First-principles data

Ag2SiS3 (space group P21/c) by r2SCAN + SOC -> undoped Seebeck coefficient (900 K) -900 μV/K
monoclinic AgAuSe$_{3}$Te (space group P2$_{1}$/m) by r2SCAN + SOC (remark: The undoped crystal's own electrons and holes change the coefficient by 10 μV/K or more up to 10¹⁹ per cm³ at 300 K, up to 10²⁰ at 600 K and up to 10²⁰ at 900 K, and the second set's often at heavier doping and lower temperature too. Those values hang on the overlap, and on giving electrons and holes the same relaxation time. r2SCAN can close a real gap. HSE06 gives these bands a gap of 0.28 eV) -> undoped Seebeck coefficient (third, 900 K) 45 μV/K
monoclinic SiTe (space group Cm) by r2SCAN + SOC (remark: The undoped crystal's own electrons and holes change the coefficient by 10 μV/K or more up to 10¹⁸ per cm³ at 600 K and up to 10¹⁹ at 900 K, and the second set's often at heavier doping and lower temperature too. Those values, of which some even have their sign reversed, hang on the gap, and on giving electrons and holes the same relaxation time. r2SCAN usually makes a gap too narrow. HSE06 gives these bands a gap of 0.92 eV) -> undoped Seebeck coefficient (best conducting, 300 K) -15 μV/K
orthorhombic Ba$_{4}$MgN$_{6}$Si$_{2}$ (space group Fddd) by r2SCAN + SOC -> undoped Seebeck coefficient (900 K) -582 μV/K
orthorhombic Al$_{2}$Ca$_{3}$Ge$_{2}$ (space group Immm) by HSE06 + SOC -> undoped Seebeck coefficient (300 K) -1 μV/K
orthorhombic Ba$_{2}$Bi$_{2}$Ca (space group Cmc2$_{1}$) by HSE06 + SOC -> undoped Seebeck coefficient (600 K) -374 μV/K, undoped Seebeck coefficient (900 K) -304 μV/K
tetragonal Bi$_{2}$O$_{6}$W (space group P4$_{2}$/mnm) by HSE06 + SOC -> undoped Seebeck coefficient (a, 900 K) -682 μV/K, undoped Seebeck coefficient (c, 900 K) 781 μV/K
trigonal Bi$_{2}$Pb$_{2}$Se$_{5}$ (space group P-3m1) by HSE06 + SOC -> undoped Seebeck coefficient (600 K) -8 μV/K, undoped Seebeck coefficient (900 K) 38 μV/K
Fe(C4H4N8)(SCN)2·2H2O (space group P-1) by r2SCAN + SOC (remark: The undoped crystal's own electrons and holes change the coefficient by 10 μV/K or more up to 10¹⁹ per cm³ at 600 K and up to 10²⁰ at 900 K, and the second set's often at heavier doping and lower temperature too. Those values hang on the gap, and on giving electrons and holes the same relaxation time. r2SCAN usually makes a gap too narrow; The holes are so heavy that they may hop rather than move in bands, which the calculation assumes) -> undoped Seebeck coefficient (300 K) 5 μV/K, undoped Seebeck coefficient (600 K) -1 μV/K, undoped Seebeck coefficient (900 K) -2 μV/K
monoclinic Ag$_{3}$AsO$_{4}$ (space group C2/c) by HSE06 + SOC -> undoped Seebeck coefficient (best conducting, 600 K) -754 μV/K, undoped Seebeck coefficient (second, 600 K) -736 μV/K, undoped Seebeck coefficient (third, 600 K) -718 μV/K
Ge3Te2Se (space group Pmmn) by HSE06 + SOC -> undoped Seebeck coefficient (600 K) 128 μV/K
monoclinic Bi$_{2}$SeTe$_{2}$ (space group P2$_{1}$/m) by HSE06 + SOC -> undoped Seebeck coefficient (third, 300 K) 9 μV/K, undoped Seebeck coefficient (third, 600 K) 0 μV/K
CInZr$_{2}$ MAX phase by HSE06 + SOC -> undoped Seebeck coefficient (a, 900 K) 9 μV/K, undoped Seebeck coefficient (c, 300 K) -12 μV/K
SiAsS (space group P-1) by HSE06 + SOC -> undoped Seebeck coefficient (second, 900 K) -138 μV/K
AgCuAl2O4 (space group P-6m2) by r2SCAN + SOC (remark: The undoped crystal's own electrons and holes change the coefficient by 10 μV/K or more up to 10¹⁸ per cm³ at 900 K, and the second set's often at heavier doping and lower temperature too. Those values hang on the gap, and on giving electrons and holes the same relaxation time. r2SCAN usually makes a gap too narrow. HSE06 gives these bands a gap of 2.34 eV) -> undoped Seebeck coefficient (600 K) -487 μV/K
tetragonal BaBi$_{2}$OSr$_{3}$ (space group I4mm) by HSE06 + SOC -> undoped Seebeck coefficient (300 K) 73 μV/K
monoclinic S$_{5}$Ta (space group P2$_{1}$/m) by r2SCAN + SOC (remark: The undoped crystal's own electrons and holes change the coefficient by 10 μV/K or more up to 10²¹ per cm³ at 300 K, up to 10²¹ at 600 K and up to 10²¹ at 900 K, and the second set's often at heavier doping and lower temperature too. Those values, of which some even have their sign reversed, hang on the overlap, and on giving electrons and holes the same relaxation time. r2SCAN can close a real gap. HSE06 gives these bands no gap) -> undoped Seebeck coefficient (second, 300 K) 2 μV/K, undoped Seebeck coefficient (second, 600 K) 3 μV/K, undoped Seebeck coefficient (second, 900 K) 2 μV/K
rhombohedral Bi$_{2}$CaTe$_{4}$ (space group R-3m) by r2SCAN + SOC (remark: The undoped crystal's own electrons and holes change the coefficient by 10 μV/K or more up to 10¹⁸ per cm³ at 300 K, up to 10¹⁹ at 600 K and up to 10²⁰ at 900 K, and the second set's often at heavier doping and lower temperature too. Those values, of which some even have their sign reversed, hang on the gap, and on giving electrons and holes the same relaxation time. r2SCAN usually makes a gap too narrow. HSE06 gives these bands a gap of 0.16 eV) -> undoped Seebeck coefficient (c, 600 K) -13 μV/K, undoped Seebeck coefficient (c, 900 K) 51 μV/K
orthorhombic C$_{2}$WY (space group Pnma) by r2SCAN + SOC (remark: The undoped crystal's own electrons and holes change the coefficient by 10 μV/K or more up to 10²¹ per cm³ at 300 K, up to 10²¹ at 600 K and up to 10²¹ at 900 K, and the second set's often at heavier doping and lower temperature too. Those values, of which some even have their sign reversed, hang on the overlap, and on giving electrons and holes the same relaxation time. r2SCAN can close a real gap. HSE06 gives these bands no gap) -> undoped Seebeck coefficient (300 K) -1 μV/K, undoped Seebeck coefficient (600 K) -1 μV/K, undoped Seebeck coefficient (900 K) -4 μV/K
tetragonal AuCu$_{2}$S$_{4}$Sb (space group I-42m) by HSE06 + SOC -> undoped Seebeck coefficient (a, 300 K) -373 μV/K, undoped Seebeck coefficient (a, 600 K) -167 μV/K, undoped Seebeck coefficient (a, 900 K) -95 μV/K, undoped Seebeck coefficient (c, 300 K) -362 μV/K, undoped Seebeck coefficient (c, 600 K) -184 μV/K, undoped Seebeck coefficient (c, 900 K) -97 μV/K
orthorhombic B$_{6}$CLi (space group Amm2) by HSE06 + SOC -> undoped Seebeck coefficient (900 K) -342 μV/K
orthorhombic Ag$_{2}$O$_{3}$ (space group Fdd2) by HSE06 + SOC -> undoped Seebeck coefficient (900 K) -752 μV/K
rhombohedral Bi$_{4}$Se$_{3}$Te$_{3}$ (space group R3m) by r2SCAN + SOC (remark: The undoped crystal's own electrons and holes change the coefficient by 10 μV/K or more up to 10¹⁹ per cm³ at 300 K, up to 10²⁰ at 600 K and up to 10²⁰ at 900 K, and the second set's often at heavier doping and lower temperature too. Those values hang on the gap, and on giving electrons and holes the same relaxation time. r2SCAN usually makes a gap too narrow. HSE06 gives these bands a gap of 0.17 eV) -> undoped Seebeck coefficient (a, 300 K) 35 μV/K, undoped Seebeck coefficient (a, 600 K) 2 μV/K, undoped Seebeck coefficient (a, 900 K) -26 μV/K, undoped Seebeck coefficient (c, 300 K) 346 μV/K, undoped Seebeck coefficient (c, 600 K) 312 μV/K, undoped Seebeck coefficient (c, 900 K) 263 μV/K
monoclinic As$_{4}$Ba$_{3}$Si$_{2}$ (space group C2/c) by HSE06 + SOC -> undoped Seebeck coefficient (best conducting, 600 K) -937 μV/K, undoped Seebeck coefficient (second, 600 K) -732 μV/K, undoped Seebeck coefficient (third, 600 K) 158 μV/K, undoped Seebeck coefficient (third, 900 K) -49 μV/K
orthorhombic P$_{5}$Tl (space group Pmc2$_{1}$) by r2SCAN + SOC (remark: The undoped crystal's own electrons and holes change the coefficient by 10 μV/K or more up to 10¹⁸ per cm³ at 900 K, and the second set's often at heavier doping and lower temperature too. Those values hang on the gap, and on giving electrons and holes the same relaxation time. r2SCAN usually makes a gap too narrow. HSE06 gives these bands a gap of 1.67 eV) -> undoped Seebeck coefficient (a, 600 K) 327 μV/K, undoped Seebeck coefficient (b, 600 K) -387 μV/K, undoped Seebeck coefficient (c, 600 K) -960 μV/K
orthorhombic CuHfSe$_{3}$Tl (space group Cmcm) by r2SCAN + SOC (remark: The undoped crystal's own electrons and holes change the coefficient by 10 μV/K or more up to 10¹⁸ per cm³ at 600 K and up to 10¹⁹ at 900 K, and the second set's often at heavier doping and lower temperature too. Those values hang on the gap, and on giving electrons and holes the same relaxation time. r2SCAN usually makes a gap too narrow. HSE06 gives these bands a gap of 1.19 eV) -> undoped Seebeck coefficient (b, 300 K) -1095 μV/K, undoped Seebeck coefficient (c, 300 K) 780 μV/K
orthorhombic AlMnSi (space group Pnma) by HSE06 + SOC -> undoped Seebeck coefficient (900 K) -416 μV/K
tetragonal Ba$_{2}$Ca$_{2}$OP$_{2}$ (space group I4/mmm) by r2SCAN + SOC (remark: The undoped crystal's own electrons and holes change the coefficient by 10 μV/K or more up to 10¹⁸ per cm³ at 900 K, and the second set's often at heavier doping and lower temperature too. Those values hang on the gap, and on giving electrons and holes the same relaxation time. r2SCAN usually makes a gap too narrow. HSE06 gives these bands a gap of 1.09 eV) -> undoped Seebeck coefficient (c, 900 K) -87 μV/K
hexagonal AgAl$_{2}$AuO$_{4}$ (space group P-6m2) by r2SCAN + SOC (remark: The undoped crystal's own electrons and holes change the coefficient by 10 μV/K or more up to 10¹⁸ per cm³ at 600 K and up to 10¹⁹ at 900 K, and the second set's often at heavier doping and lower temperature too. Those values hang on the gap, and on giving electrons and holes the same relaxation time. r2SCAN usually makes a gap too narrow. HSE06 gives these bands a gap of 1.36 eV) -> undoped Seebeck coefficient (300 K) 57 μV/K
rocksalt CaPo by HSE06 + SOC -> undoped Seebeck coefficient (600 K) -59 μV/K
tetragonal AsNaZn (space group P4/nmm) by HSE06 + SOC -> undoped Seebeck coefficient (600 K) -526 μV/K, undoped Seebeck coefficient (900 K) -315 μV/K
trigonal MoSe$_{4}$W (space group P-3m1) by HSE06 + SOC -> undoped Seebeck coefficient (a, 600 K) 82 μV/K, undoped Seebeck coefficient (c, 600 K) -1058 μV/K, undoped Seebeck coefficient (c, 900 K) -568 μV/K